First-principles data

Task: estimate the r²SCAN result for MoZn2Ga (space group P4/mmm).
Answer: density 8.59 g/cm³, energy above competing phases 86 meV/atom, cohesive energy 2.89 eV/atom and states at Fermi level 0.49 per eV per atom

Task: estimate the r2SCAN+U result for rhombohedral FeF3.
Answer: shear modulus 37 GPa and Young's modulus 74 GPa